Simulation summary

Li$_4$CaMgSi$_2$ (space group R3m) by DFT (PBEsol) => DOS within ~0.4 eV of E$_F$ 0.188 states/eV per atom
SiSn (space group Imm2), neutral Si-site vacancy (V$_{Si}$), 32-atom cell by DFT (PBE) => mean outward displacement of first-shell atoms from the defect site -0.280 Å, largest displacement of a host atom 0.360 Å
InGa$_5$N$_6$ (space group Pm), neutral Ga-site vacancy (V$_{Ga}$) (site 2 of 5), 24-atom cell by DFT (PBE) => mean outward displacement of first-shell atoms from the defect site 0.235 Å, largest displacement of a host atom 0.271 Å
Ge$_3$C (space group P$\bar{6}$m2) by DFT (PBEsol) => average volume per atom 17.4 A^3/atom
GeSiO$_4$ (100) surface (space group Pmn2$_1$), 8.3 Å film by PBE+D3 => E$_{vac}$ − E$_{CBM}$ 5.67 eV
rubidium nickel chloride (space group P6$_3$/mmc) by r2SCAN meta-GGA => heat of formation -1.58 eV atom⁻¹
SnSi$_3$C$_4$ (space group P3m1), As substitutional on C (As$_{C}$) (site 1 of 4), under -1.5% of biaxial strain in the (0001) plane (on the ordered crystal's own axes), 1 in 16 by DFT (PBEsol) => cell length a 3.147 Å, c 10.79 Å, mean distance between the dopant and its 4 nearest neighbours 2.222 Å, volumetric strain based on volume per atom 1.947 %
Li$_3$AuS$_2$ (010) surface (space group Ibam), 16.9 Å film by DFT (PBEsol) => E$_{vac}$ − E$_{CBM}$ 2.12 eV
V4GaS8 (space group F-43m), (001) surface, 14.4 Å film by DFT (PBEsol) => average distance from each atom to its closest neighbor 2.268 Å, film thickness (nucleus to nucleus) 12.27 Å, shortest interatomic contact 2.198 Å
In$_3$PAs$_2$ (100) surface (space group Imm2), 4.3 Å film by DFT (PBEsol) => average distance from each atom to its closest neighbor 2.528 Å, film thickness (nucleus to nucleus) 2.793 Å, shortest interatomic contact 2.484 Å
GaAl$_4$P$_3$As$_2$ (space group R3m) by DFT (PBEsol) => average volume per atom 21.4 A^3/atom
manganese tungstate (001) surface (space group P2/c), 5.0 Å film by PW91 => valence band maximum below the vacuum level 5.76 eV
As2Te3 (space group C2/m), sheet, 4 layers by PBEsol+D3 => E$_{vac}$ − E$_{CBM}$ 4.29 eV
WMoC$_2$ (space group P$\bar{3}$m1) by revPBE => DOS within ~0.4 eV of E$_F$ 0.304 states/eV per atom
YNi2B2C (space group I4/mmm), (100) surface, 7.1 Å film by DFT (PBE) => specific surface energy 2.14 J/m^2
zabuyelite (lithium carbonate) by DFT (PBEsol) => average O nearest-neighbor distance 1.295 Å
antifluorite lithium sulfide (110) surface (space group Fm$\bar{3}$m), 8.1 Å film by WC => E$_{vac}$ − E$_{CBM}$ 1.82 eV
CoPdNi (space group P3m1), (11-20) surface, 6.5 Å film by r2SCAN meta-GGA => E$_{vac}$ − E$_F$ 4.45 eV
NiZnS$_4$ (010) surface (space group P2$_1$/c), 11.4 Å film by DFT-LDA => specific surface energy 0.56 J/m^2
1T-chromium ditelluride, atomically thin sheet, 1 layer by vdW-DF => magnetic moment per atom 0.81 μB per atom
MgZnO$_2$ (space group P4/mmm) by DFT (PBEsol) => average volume per atom 9.6 A^3/atom
GeSnO$_4$ (001) surface (space group P2$_1$/c), 7.7 Å film by HSE06@PBE => computed direct band gap 2.799 eV
In$_3$P$_2$As (space group I$\bar{4}$m2), neutral As-site vacancy (V$_{As}$), 30-atom cell, from the pure elements by PW91 (remark: doubtful: it includes the strain energy of another functional's geometry) => formation energy 1.79 eV
ZnSnBr$_6$ (space group R3) by PET-OMAD-S+D3(BJ) (machine-learned potential) (remark: without LO-TO splitting) => highest optical phonon frequency at Γ 224 cm⁻¹